Calculated properties

Crystal & System & Functional & Result \\
\hline
GaP cluster Ga(OH)$_{2}$(H$_{2}$O)-PH$_{2}$, first transition state of aqueous Ga-P bond oxidation by H$_{2}$O$_{2}$ & no further explicit waters, etchant at 1 mol/L, multistep oxidation; at this point: Ga-O forms, Ga-O breaks and H transfer & B3LYP-D4/C-PCM & length of the Ga–P bond to the leaving group 2.322 Å; imaginary frequency (absolute value) 700 1/cm; length of the forming Ga–O bond 2.293 Å; angle between the incoming and leaving groups at the reaction center 97 deg \\
TS2, oxidation of Ga-P by H$_{2}$O$_{2}$ in water, cluster Ga(OH)$_{2}$(H$_{2}$O)-PH$_{2}$ (model of GaP) & 4 further explicit waters, etchant at 1 mol/L, multistep oxidation; at this point: 2 H transfers & B3LYP-D4/C-PCM & length of the Ga–P bond to the leaving group 2.364 Å; imaginary frequency (absolute value) 1102 1/cm \\